Computed values

CdZn2Se3 in P3m1 by LDA → cell volume per atom 23.5 Å³ per atom
ordered W₀.₅Mo₀.₅O₃ in P4mm by WC → cell volume per atom 14.0 Å³ per atom
BeZnSeTe in P3m1, ε_biax = +3% in the (0001) plane by RPBE → cell volume per atom 25.2 Å³ per atom
NbV₂MoSe₆ in R3 by PBEsol (remark: doubtful) → cell volume per atom 19.0 Å³ per atom